Simulation summary

DD-r2SCANH run on ordered Al₀.₅Ga₀.₅Te [Cm], +1.5% biaxial strain in the (001) plane finished: calculated smallest direct gap = 1.829 eV